[DFT (PBEsol)] Li3TaO4 (Pmn21) (remark: doubtful): lattice constant c = 4.805 Å
[HSE06 hybrid DFT] Ge3Si (P2_1/m), antimony on the germanium site (SbGe) (site 4 of 6), 1 in every 24 substituted (remark: doubtful: it includes the strain energy of another functional's geometry): substitution energy = 1.07 eV
[r2SCAN meta-GGA] half-Heusler FeTeTi, chlorine on the tellurium site (ClTe), 1 in every 16 substituted: lattice constant a = 5.834 Å, mean distance from the doped site to its 4 nearest neighbours = 2.481 Å, change in volume per atom = -0.504 %
[HSE06 hybrid DFT] Sc2YZn (P4/mmm), nickel on the zinc site (NiZn), 1 in every 8 substituted: density of states within about 0.4 eV of the Fermi level = 0.859 states/eV per atom
[WC] Au8Ga2Mg (P-1), neutral interstitial gallium (Ga_i), 33-atom supercell: density of states within about 0.4 eV of the Fermi level = 0.275 states/eV per atom
[MACE-MPA-0 (machine-learned potential)] Co2MoSi3 (R3m): elastic constant C44 = 59.52 GPa, Poisson's ratio (Hill average) = 0.338, longitudinal speed of sound in a polycrystal = 6.795 km/s, transverse speed of sound in a polycrystal = 3.363 km/s, elastic Debye temperature = 468.2 K
[r2SCAN meta-GGA] half-Heusler TiPtGe (F-43m), Bi substituting for Pt, 25% Bi: lattice constant a = 6.193 Å, mean distance from the doped site to its 8 nearest neighbours = 2.942 Å, change in volume per atom = 12.94 %
[HSE06 hybrid DFT] Y2Pd6P3 (P31m), neutral P interstitial, 33-atom cell: density of states within about 0.4 eV of the Fermi level = 0.323 states/eV per atom
[r2SCAN meta-GGA] La4P3SbY2 (Amm2): volume = 27.2 Å³/atom
[DFT (PBEsol)] 2H-BaNiO3 (P63/mmc), Zn substituting for Ni, 1 in 6: net spin moment of the cell = 1.902 μB, largest spin moment on one atom = 0.159 μB
[r²SCAN+D3(BJ)] Ag4SiSe4 (Cm): calculated band gap = 0.51 eV
[DFT (PBEsol)] (10-10)-oriented CdGa2HfO6 surface (P-3m1), 8.9 Å thin film: electron affinity = 4.37 eV
[HSE06 hybrid DFT] AlGaSe3TeZn (P1), antimony on the tellurium site (SbTe), 1 in every 5 substituted: calculated widest gap near the Fermi level = 1.185 eV, calculated gap between filled and empty levels = 1.185 eV, net spin moment of the cell = 1 μB, largest spin moment on one atom = 0.347 μB
[rev-vdW-DF2] Mo2Nb2W3 (R-3m), neutral tungsten-on-niobium antisite (WNb), vs. pure elements, 28 atoms/cell (remark: doubtful: it includes the strain energy of another functional's geometry): formation energy = 0.22 eV
[HSE06 hybrid DFT] (11-20)-oriented B2InNb4P surface (P-6m2), 6.5 Å thin film: density of states within about 0.2 eV of the Fermi level = 0.315 states/eV per atom
[WC] Ti2Sn, (10-10) film, about 8 Å thick, with Pb for the outermost Sn: calculated band gap = 0.00 eV
[r2SCAN meta-GGA] Au3CuSn4 (P-3m1): lattice constant a = 4.308 Å, lattice constant c = 21.73 Å
[r2SCAN meta-GGA] ZrWGe (Pnma), neutral He interstitial, 24-atom cell: density of states within about 0.4 eV of the Fermi level = 0.396 states/eV per atom
[HSE06 hybrid DFT] MgCd2SSe2 (Cm), Te substituting for Se (site 4 of 4), 1 in 12: calculated widest gap near the Fermi level = 2.122 eV, calculated gap between filled and empty levels = 2.122 eV
[DFT (PBEsol)] (100)-oriented VW8 surface (I4/mmm), 4.7 Å thin film: calculated band gap = 0.00 eV
[rev-vdW-DF2] SrAu4Sn (F-43m), neutral Sn-on-Au antisite, 24-atom cell, from the pure elements (remark: doubtful: it includes the strain energy of another functional's geometry): formation energy = 0.46 eV
[HSE06 hybrid DFT] CaNbPd6 (P4/mmm) (remark: doubtful): density of states within about 0.4 eV of the Fermi level = 0.226 states/eV per atom
[HSE06 hybrid DFT] AgPb2S4Y (P2/m): calculated band gap = 1.71 eV
[DFT (PBEsol)] C5Si4Ti (Cm), neutral vacancy on the carbon sublattice (VC) (site 4 of 5), 30-atom supercell (remark: doubtful): net spin moment of the cell = 0.326 μB, largest spin moment on one atom = 0.078 μB